Simulation summary

HSE06 run on monoclinic HfO2 (P2_1/c), Sc-Al pair (Sc_Hf–Al_Hf), charge -1, spin 1/2, about C1 symmetry, nucleus: Sc with 7 O at 2.04 to 2.76 Å, part of the defect, 2.76 Å from the atom with the most spin (remark: this charge is never the stable one) finished: ∫(ρ↑ − ρ↓) dV over the atom's Voronoi cell = 0.006 electrons, PAW-sphere p spin population of the atom = 0.001 electrons, d contribution to the site's PAW-sphere spin magnetisation = 0.001 electrons